DFT results

Compound & Space group & System & Method & Remark & Result \\
\hline
triclinic ordered BeSe$_{0.75}$S$_{1.25}$ & P1 & - & r2SCAN & - & calculated smallest direct gap 1.107 eV \\
rhombohedral C$_{6}$Si$_{5}$Sn & R3 & - & PBEsol & - & formation energy -0.1 eV per atom \\
orthorhombic TaW & Cmmm & -1.5% [010] uniaxial strain & MACE-MPA-0 (machine-learned potential) & - & lowest optical phonon at the zone centre (negative if imaginary) 127.8 cm⁻¹ \\
orthorhombic ordered Sn$_{0.5}$Si$_{0.5}$O$_{2}$ & Cmmm & +1% strain along [100], no Poisson relaxation & r2SCAN & - & energy relative to the unstrained cell 1.458 meV/atom; uniaxial stress, positive in tension 5.372 GPa \\
trigonal CGeSi$_{2}$ & P3m1 & biaxially strained by +2% in the (10$\bar{1}$0) plane & LDA & - & volume 15 Å³ per atom \\
orthorhombic N$_{3}$Nb$_{2}$Ta & Cmcm & 44% unlike-species pairs, Cmcm ordering & MACE-MPA-0 (machine-learned potential) & - & formation energy -1.1 eV per atom \\
orthorhombic ordered InP$_{0.75}$Sb$_{0.25}$ & Amm2 & +2.4% [010] uniaxial strain & HSE06 & doubtful: the step to a band edge, which was taken from another method's bands, may not hold here & calculated band gap 0.0 eV \\
cubic BiLiMg & F$\bar{4}$3m & - & r²SCAN+D3(BJ) & - & volume 22 Å³ per atom \\
rhombohedral ordered Ge$_{0.5}$Si$_{0.5}$C & R3m & - & BLYP & - & formation energy 0.1 eV per atom \\
rhombohedral MnSe$_{2}$Zn & R3m & - & r2SCAN & not the ground state; doubtful: it includes the strain energy of another functional's geometry & formation energy -0.9 eV per atom \\
Ga4AlNAs4 & I-4m2 & - & GFN1-xTB (tight binding) & - & bulk modulus 64 GPa \\
orthorhombic ordered Zr$_{0.5}$Ti$_{0.5}$Ge & Pmmn & - & PBE & - & volume 18 Å³ per atom \\
hcp Cd & P63/mmc & +0.75% uniaxial strain along [11-20] & PET-MAD-S 1.6 (machine-learned potential) & without LO-TO splitting & highest zone-center phonon frequency 91 cm⁻¹ \\
zinc(II) oxide (ZnO) & - & -0.75% [11$\bar{2}$0] uniaxial strain & PBE+D3 & - & energy relative to the unstrained cell 0.169 meV/atom; uniaxial stress, positive in tension -0.612 GPa \\
DyNi9Au2 & P63/mmc & - & PBE & - & lattice constant a 4.851 Å; lattice constant c 15.56 Å \\
AgI$_{2}$In & - & two-dimensional crystal, uniaxial Δa/a$_{0}$ = +1.6%, with a the shortest lattice vector & HSE06@PBE & - & calculated band gap 2.8 eV \\